RPBE predicts that SiH3Cl/W(110), clean surface (molecularly adsorbed at 0.88 per nm²) (remark: at best metastable, as a reacted form is lower in r2SCAN+rVV10) has a shortest Si-W bond length between adsorbate and surface of 2.52 Å.